Simulation summary

Crystal; Symmetry; Case; Functional; Remark; Result; experiment
Ga2InN2As; Imm2; +1.5% (001) biaxial strain; r2SCAN; -; lowest zone-center optical phonon frequency (negative if imaginary) 73.54 1/cm; -
CdMgEu10; I4/mmm; -; PBEsol; without LO-TO splitting; highest-frequency Γ mode without LO–TO splitting 186 1/cm; -
AlGaScN3; P6_3mc; -; PBEsol; -; compression modulus 172 GPa; -
BaSnO3; R-3; -; r2SCAN+D3(BJ)-ATM; -; static dielectric constant κ 12.2; BaSnO3 (Pm-3m): static permittivity 18 (298 K, at 2.5 MHz)
BaPdSn2; R-3m; -; PBEsol; -; volume per atom 27.7 Å³/atom; -
Ni5Pt; P-6m2; -; PBEsol; -; net magnetization 0.60 μB/atom; -
TiPTe; Immm; -; HSE06; -; lowest zone-center optical phonon frequency (negative if imaginary) 129.6 1/cm; -
rubidium dichloroiodide (RbICl2); P6_3/mmc; -; SCAN+rVV10; -; CBM effective mass 0.97 m_e; -
BiIn2SbS4; P2/m; -; PBEsol; -; compression modulus 47 GPa; -
Zn4Si3GeN8; P1; at a pressure of 3 GPa; r2SCAN; -; static dielectric constant κ 9.3; -
PbAlBHfSe6; R3; -; PBEsol; -; heat of formation -0.58 eV per atom; -
Li2TaBiO6; R3; +1% biaxial strain in the (0001) plane; PBEsol; without LO-TO splitting; highest-frequency Γ mode without LO–TO splitting 764 1/cm; -
Zr2N2Se; P6_3/mmc; at a pressure of 4 GPa; HISS; without LO-TO splitting; highest-frequency Γ mode without LO–TO splitting 706 1/cm; -
Ti4C2AsSe; P-6m2; -; r2SCAN; -; density of electronic states g(E) within roughly 0.2 eV on either side of the Fermi level 0.417 states/eV per atom; -
CdBa2O3; Immm; -; DD-r2SCANH; -; calculated direct band gap 3.861 eV; -
NbCs3SeTe3; R3m; -; PET-OMat-S (machine-learned potential); -; heat of formation -0.93 eV per atom; -